First-principles data

Al3As3GaSb (R3m, rhombohedral), uniaxial strain ∥ [1-100]: -1.2% | r2SCAN meta-GGA | V/N 24.2 Å3/atom
NbPt2Rh2TiZn2 (C222, orthorhombic) | SevenNet-l3i5 (machine-learned potential) | V/N 15.1 Å3/atom